{"formula": "CeAgAs2", "sg": "P4/nmm", "case": "neutral Ag-on-As antisite (next to 4 Ag and 4 Ce), 32-atom cell, from the pure elements", "xc": "PBEsol", "ΔEf [eV]": 2.52}
{"formula": "tetragonal silver zinc phosphate (AgZnPO₄)", "sg": "I4̄", "case": "(100) surface, t_film = 7.7 Å", "xc": "r2SCAN+rVV10", "valence band maximum below the vacuum level [eV]": 7.11}
{"formula": "monoclinic Zr₄TiC₅", "sg": "C2/m", "case": "Na atom occupying a Zr lattice site (Na_Zr) (site 1 of 2), 1 out of 12", "xc": "r2SCAN", "cell length a [Å]": 5.703, "cell parameter along the b axis [Å]": 3.295, "unit-cell parameter c [Å]": 13.53, "doped-site bond distance d_avg, averaged over the 6 nearest neighbours [Å]": 2.486, "change in average atomic volume [%]": 0.707}
{"formula": "stannite-type CZGS", "case": "Bi atom occupying a Ge lattice site (Bi_Ge), 1 out of 4", "xc": "BEEF-vdW", "substitution energy E_sub [eV]": 1.21}